Compound & Symmetry & Functional & Free-carrier plasma frequency [eV] & Fermi velocity v$_F$ (rms) [×10⁵ m/s] & ρ$_0$ × λ [×10⁻¹⁶ Ω m²] & Smallest intraband plasma frequency [eV] & max. plasma freq. [eV] & Best-axis ρλ [×10⁻¹⁶ Ω m²] \\
\hline
K4FeSe4 & P42/nmc & r2SCAN+rVV10 & 0.60 & 1.07 & 158 & 0.45 & 0.66 & 135 \\